Computed values

crystal  symmetry  case  functional  remark  incompressibility [GPa]
FeRu6Zn  #123  -  MACE-MPA-0 (machine-learned potential)  -  246
CsPtO6I  #149  -  DFT (r2SCAN)  -  59
Ta2NbVC3  #8  -  PET-OMat-S (machine-learned potential)  -  233
CaAgZnSi2  #119  -  HISS  -  80
Cs2RbCrF6  Fm-3m  -  HSEsol  -  39
FeAg2Al3Ga3  #189  -  MACE-MPA-0 (machine-learned potential)  -  80
InGaAl5N7  #160  -  DFT-PBEsol  -  186
ScPt3Ge  #99  -  DFT (r2SCAN)  -  138
MgGeTeO6  #149  keeping the CdGeTeO6 lattice  DFT-PBEsol  -  78
C3H3BrN2Se3  P21/m  -  MACE-MPA-0+D3(BJ) (machine-learned potential)  doubtful: it relaxed to a cell whose proportions differ from the given one's by over 8%  13
NaBa2O6I  Fm-3m  -  WC  -  84
SnPtS4  #12  keeping the SnPtSe4 lattice  rev-vdW-DF2  -  18